DFT results

Formula, Space group, Case, Method, Remark, Result
La3Ni4Al7, C2/m, "(001) surface, no spin", r2SCAN+rVV10, perhaps lowered by a distortion, surface formation energy 1.38 J/m^2
LiSbF6, R-3, -, r2SCAN, -, formation energy -2.74 eV per atom